Calculated properties

RhBiI6 (C2), -0.75% uniaxial strain along [100]; HSE06+D3(BJ); volume per atom: 35.8 Å3/atom
Al7P2As5 (R3m), on the lattice of Ga7P2As5; r2SCAN; theoretical bandgap: 1.73 eV
AgHfZr (P4/nmm); HSE06 (remark: without LO-TO splitting); ω_max(Γ): 178 cm-1
SrH2Se2 (C2/m); AFQMC; energy of cohesion: 3.237 eV/atom
Al3Ti4 (P6/mmm), +3% shear strain between [1-100] and [0001]; PBEsol; min. optical phonon freq. at Γ (imag. as negative): 159.7 cm-1
SnHgCuLiS4 (I-4); AM05; volume per atom: 21.9 Å3/atom
ZnPdAu2 (P4/mmm); SOGGA; theoretical bandgap: 0.00 eV
AlGa2BP4 (Amm2), -4.5% uniaxial strain along [010]; r2SCAN+D4; E_strain: 22.01 meV per atom; stress along the uniaxial loading direction (positive for tension): -8.888 GPa
Mn2LaSb2 (P-3m1); PBEsol (remark: without LO-TO splitting); ω_max(Γ): 224 cm-1
ordered In0.5Ga0.5P (P3m1), at 1.5 GPa; PBEsol+D3(BJ); volume per atom: 22.1 Å3/atom
Zr3MgN (Pmmm), at 12 GPa; r2SCAN; lattice parameter a: 3.213 Å; b-axis length: 4.324 Å; cell parameter along the c axis: 6.241 Å; density: 5.974 g/cc; average nearest-neighbor distance: 2.374 Å; smallest first-neighbour distance of zirconium: 2.162 Å
Al2Ga3InP6 (P3m1); BLYP; ΔH_f: -0.54 eV/atom
ordered PrCuGe0.5Sn0.5 (P-6m2); PBEsol+SOC; net magnetization: 0.69 Bohr magnetons per atom
Co4VTiTa6 (Amm2); HSE06; ΔH_f: -0.01 eV/atom
CuCdBa (P-6m2); BLYP; ΔH_f: -0.27 eV/atom
FeAsTe (P21/c), -2% uniaxial strain along [010]; HISS (remark: without LO-TO splitting); ω_max(Γ): 364 cm-1